Within transition-state theory on optB88-vdW//r²SCAN+rVV10, the reaction N-H* + HfCp(NMe2)3 → N-Hf(C5H5)(NMe2)2* + HNMe2 (HfCp(NMe2)3 = (cyclopentadienyl)tris(dimethylamido)hafnium) at a full inhibitor layer of acetic acid (bound by AcOH + NH2* → C2H3O2* + NH3; 4.3 per nm²) on non-crystalline Si₃N₄ with 4.3 surface NH₂ and 4.3 surface NH per square nanometer (supercell area 1.16 nm², p_gas = 10 Pa) (remark: not checked against measurements; a spectator ligand has slipped on or left its metal; from a constrained structure, not a true saddle; its edge-sharing tetrahedra may be unusually reactive; one patch of a glass that a learned potential made; the slab has a lower form; with estimated vibrations) is found to have a log10 of the site-normalized net reaction rate in s⁻¹ at 150 °C, with competing channels neglected of -18.8, a log10 of the site-normalized net reaction rate in s⁻¹ at 250 °C, with competing channels neglected of -16.0 and a log10 of the site-normalized net reaction rate in s⁻¹ at 350 °C, with competing channels neglected of -14.1.
The reaction OH* + PhPO3H2 → C6H6O3P* + H2O (PhPO3H2 = phenylphosphonic acid) on methylated a-SiO₂ (SiOCH model) with 2.8 Si-CH₃ and 1.4 OH per nm² (supercell area 1.45 nm², p_gas = 10 Pa) was studied in transition-state theory on rev-vdW-DF2//r²SCAN+rVV10 (remark: this method missed its lab check on sticking probabilities; one patch of a glass that a learned potential made; the slab may have a lower form), where its log10 of the site-normalized net reaction rate in s⁻¹ at 150 °C, with competing channels neglected equals -8.7, its log10 of the site-normalized net reaction rate in s⁻¹ at 250 °C, with competing channels neglected equals -7.3, its log10 of the site-normalized net reaction rate in s⁻¹ at 350 °C, with competing channels neglected equals -6.5 and its log10 of the site-normalized net reaction rate in s⁻¹ at 450 °C, with competing channels neglected equals -5.8.
Within transition-state theory on r²SCAN+rVV10, the reaction Ru(EtCp)2 → C14H17Ru* + H* (by C-H scission; Ru(EtCp)2 = bis(ethylcyclopentadienyl)ruthenium) at a full inhibitor layer of bis(dimethylamino)dimethylsilane (bound by SiMe2(NMe2)2 → SiC6H17N2* + ½ H2; 1.9 per nm²) on bare Ru(0001) surface (supercell area 1.57 nm², p_gas = 10 Pa) (remark: not checked against measurements; an unconfirmed saddle; assumes that the H is carried off; the inhibitors move aside, over an unknown barrier; with estimated vibrations) is found to have a log10 of the site-normalized net reaction rate in s⁻¹ at 150 °C, with competing channels neglected of -0.6, a log10 of the site-normalized net reaction rate in s⁻¹ at 250 °C, with competing channels neglected of -0.8 and a log10 of the site-normalized net reaction rate in s⁻¹ at 350 °C, with competing channels neglected of -0.9.
Within transition-state theory on rev-vdW-DF2//r²SCAN+rVV10, the reaction Hf(MeCp)2Me(OMe) → C14H19HfO* + H* (by C-H scission; Hf(MeCp)2Me(OMe) = methoxo(methyl)bis(methylcyclopentadienyl)hafnium) at a full inhibitor layer of ethanol (bound by EtOH → C2H5O* + ½ H2; 6.7 per nm²), less one molecule per cell, on bare W(110) surface (supercell area 1.48 nm², p_gas = 10 Pa) (remark: not checked against measurements; a product has no bond to the surface, and might desorb; assumes that the H is carried off; the reference layer relaxed to a lower form; with estimated vibrations) is found to have a log10 of the site-normalized net reaction rate in s⁻¹ at 150 °C, with competing channels neglected of -22.0, a log10 of the site-normalized net reaction rate in s⁻¹ at 250 °C, with competing channels neglected of -18.6 and a log10 of the site-normalized net reaction rate in s⁻¹ at 350 °C, with competing channels neglected of -16.3.